LiPd6Pt (space group Fm-3m) by r2SCAN meta-GGA (remark: the magnetic order is undecided) -> largest local moment 0.18 μB, magnetization 0.11 T, magnitude of the spin polarisation P at the Fermi energy 5 %, magnetic energy difference ΔE = E_other − EFM (lowest-energy other order) 0.0 meV per magnetic atom
Sr5Ge2Bi (space group I4/mcm) by r2SCAN+rVV10 (remark: the magnetic order is undecided) -> largest local moment 0.05 μB, magnetization 0.04 T, magnitude of the spin polarisation P at the Fermi energy 41 %
Bi24OsTe23Se24 (space group Cm) by r2SCAN+rVV10 (remark: the magnetic order is undecided) -> largest local moment 0.42 μB, magnetization 0.00 T, magnitude of the spin polarisation P at the Fermi energy 14 %, magnetic energy difference ΔE = E_other − EFM (lowest-energy other order) 1 meV per magnetic atom
Ti3CrCo2 (space group Cmmm) by r2SCAN+rVV10 -> largest local moment 1.52 μB, magnetization 0.30 T, magnitude of the spin polarisation P at the Fermi energy 12 %, magnetic energy difference ΔE = E_other − EFM (lowest-energy other order) 14 meV per magnetic atom